Computed values

crystal	space group	system	experiment	functional	remark	bulk modulus [GPa]
trigonal Ga6N2P3As	P3m1	-	-	r2SCAN meta-GGA	-	100
tetragonal ReFe4Co4Ni intermetallic	P4mm	-	-	SevenNet-l3i5 (machine-learned potential)	doubtful: it relaxed to a cell whose proportions differ from the given one's by over 8%	234
tetragonal Ni5AuIn2 intermetallic	I4/mmm	on the lattice of CoNi5In2	-	HSE06 hybrid DFT	doubtful: it relaxed to a cell whose proportions differ from the given one's by over 8%	163
monoclinic niobium oxide NbO2	C2/m	-	NbO2 (phase not stated): bulk modulus = 236 GPa (298 K, adiabatic)	DFT (PBEsol)	-	178
rhombohedral sodium scandium silver chloride NaScAg2Cl6	R3	-	-	DFT (PBEsol)	-	35
SrAu2Zn2	P4/nmm	on the lattice of SrAu2Al2	-	MACE-MPA-0 (machine-learned potential)	-	60
PtPd2Tl	P4/mmm	-	-	r2SCAN meta-GGA	-	166
tetragonal VFe2Ni5 intermetallic	I4/mmm	-	-	PET-OMat-S (machine-learned potential)	-	176
rhombohedral LaCdPS	R-3m	-	-	DFT (PBEsol)	-	66
rhombohedral Be2Hg3SSe4	R3m	-	-	MACE-MPA-0 (machine-learned potential)	-	51
cubic Rb3PoF	Pm-3m	-	-	PET-MAD-S 1.6 (machine-learned potential)	-	19
orthorhombic hafnium titanium carbide HfTi2C4	Immm	-	-	DFT (PBEsol)	-	266